Simulation summary

ScIrGe [Pnma, orthorhombic], r2SCAN structure, axes b < a < c; hybrid DFT (HSE06) (remark: its Fermi surface is small, so slight doping could change this greatly); mean Fermi velocity: 2.52 ×10⁵ m/s
Bi7Cu4S12 [C2/m, monoclinic], r2SCAN structure, axes b < c < a; DFT (PBEsol); mean Fermi velocity: 4.86 ×10⁵ m/s
B2 PdCu [Pm-3m], r2SCAN structure; hybrid DFT (HSE06); mean Fermi velocity: 11.2 ×10⁵ m/s
beta′-AgZn [Pm-3m, cubic], r2SCAN structure; LAK; mean Fermi velocity: 15.5 ×10⁵ m/s
CaPtP [Pmc2_1, orthorhombic], r2SCAN structure, axes a < c < b; DFT (PBEsol) (remark: it has a gap, or nearly one, in some functional, so may be no metal); mean Fermi velocity: 2.50 ×10⁵ m/s
SrZn5 [P6/mmm, hexagonal], r2SCAN structure; r2SCAN with spin–orbit coupling; mean Fermi velocity: 9.17 ×10⁵ m/s
Hg [Im-3m, cubic], r2SCAN structure; LAK (remark: the lattice has imaginary phonons at 295 K in one or more functionals); mean Fermi velocity: 11.4 ×10⁵ m/s
YCu2Si2 [I4/mmm], r2SCAN structure; hybrid DFT (HSE06); mean Fermi velocity: 9.51 ×10⁵ m/s
Ta5Ge3 [I4/mcm, tetragonal], r2SCAN structure; hybrid DFT (HSE06); mean Fermi velocity: 4.14 ×10⁵ m/s
Na2CdSn [P6_3/mmc, hexagonal], r2SCAN structure; r2SCAN with spin–orbit coupling (remark: its Fermi surface is small, so slight doping could change this greatly); mean Fermi velocity: 4.21 ×10⁵ m/s
tetragonal YC2, r2SCAN structure; r2SCAN with spin–orbit coupling; mean Fermi velocity: 10.5 ×10⁵ m/s
Ta6Zn7 [R-3m, rhombohedral], r2SCAN structure; DFT (PBEsol); mean Fermi velocity: 3.33 ×10⁵ m/s
hexagonal ReB2 [P6_3/mmc, hexagonal], r2SCAN structure; r2SCAN with spin–orbit coupling; mean Fermi velocity: 8.46 ×10⁵ m/s
Ta2NiS5 [Cmcm, orthorhombic], r2SCAN structure, axes a < b < c; DFT (r2SCAN) (remark: without dispersion, so weakly bound layers or chains may lie too far apart; its Fermi surface is small, so slight doping could change this greatly; it has a gap, or nearly one, in some functional, so may be no metal); mean Fermi velocity: 1.79 ×10⁵ m/s
Sc3SnB [Pm-3m, cubic], r2SCAN structure; r2SCAN with spin–orbit coupling; mean Fermi velocity: 2.83 ×10⁵ m/s
Ta5Ni4P4 [I4/m, tetragonal], r2SCAN structure; r2SCAN with spin–orbit coupling; mean Fermi velocity: 2.81 ×10⁵ m/s